Computed values

When CrSi (No. 198) is calculated with DFT (r2SCAN), the density of states within about 0.2 eV of the Fermi level is 0.960 states/eV per atom.
When LaGa3 (No. 59) is calculated with r2SCAN+SOC, the density of states within about 0.2 eV of the Fermi level is 0.252 states/eV per atom.
We ran DFT (LDA) on NbTaAl (No. 74) and found that its density of states within about 0.2 eV of the Fermi level is 0.748 states/eV per atom.
We ran rMS-RPBEl on Sc2GaC (R3m) and found that its density of states within about 0.2 eV of the Fermi level is 0.505 states/eV per atom and its mean Fermi velocity is 3.199 10⁵ m/s.